Simulation summary

| crystal | space group | theory | K$_0$ [GPa] | lab value |
|---|---|---|---|---|
| monoclinic Ga$_6$P$_3$SbAs$_2$ | Pm | GFN1-xTB (tight binding) | 63 | - |
| WMo7N8 | P-6m2 | SevenNet-l3i5 (machine-learned potential) | 377 | - |
| ZrGeSi4N8 | F-43m | PET-OMAD-S (machine-learned potential) | 262 | - |
| monoclinic ordered Al$_{0.75}$Ga$_{0.25}$As$_{0.75}$Sb$_{0.25}$ | Pm | PET-MAD-S 1.6 (machine-learned potential) | 62 | - |
| triclinic WTaSi$_4$ | P$\bar{1}$ | PBEsol | 211 | - |
| orthorhombic Sn$_4$AuPt$_3$La$_2$ | Amm2 | PET-OMat-S (machine-learned potential) | 93 | - |
| monoclinic Zn$_4$Mg$_2$S$_3$Te$_3$ | Cm | PET-OMAD-S (machine-learned potential) | 53 | - |
| Hf2Zr2WC5 | R-3m | PET-OMat-S (machine-learned potential) | 248 | - |
| Ni3Fe4Pd2Co3 | P321 | PET-OMat-S (machine-learned potential) | 174 | - |
| In2Al3As5 | R3m | PET-MAD-S 1.6+D3(BJ) (machine-learned potential) | 65 | - |
| In6Se5S | Cm | MACE-MPA-0+D3(BJ) (machine-learned potential) | 28 | - |
| tetragonal MoGeSi | I4mm | PBEsol | 198 | - |
| fcc ruthenium | - | PBEsol | 344 | Ru (P63/mmc): bulk modulus = 320.8 GPa (300 K) |
| MnPdSi | P-62m | MACE-MPA-0 (machine-learned potential) | 132 | - |
| Cd3ZnSe3S | Pm | Stillinger-Weber (force field) | 60 | - |
| Sc8InGaAl2N12 | P-1 | PBE | 200 | - |
| rhombohedral Sn$_3$ZrO$_8$ | R$\bar{3}$ | PBEsol | 219 | - |
| trigonal B$_6$N$_3$AsP$_2$ | P31m | PBE | 203 | - |
| W3MoS4TeSe3 | Pm | MACE-MPA-0+D3(BJ) (machine-learned potential) | 60 | - |
| Th | Fm-3m | r2SCAN | 55 | bulk modulus = 54 GPa (fcc) |
| tetragonal PtAg | P4/mmm | rev-vdW-DF2 | 168 | - |
| orthorhombic ordered Sn$_{0.25}$Si$_{0.5}$Ge$_{0.25}$ | Fmm2 | GFN1-xTB (tight binding) | 72 | - |
| monoclinic ordered NbAs$_{1.5}$P$_{0.5}$ | C2/m | MACE-MPA-0 (machine-learned potential) | 150 | - |
| CdMnSe2 | R3m | MACE-MPA-0+D3(BJ) (machine-learned potential) | 44 | - |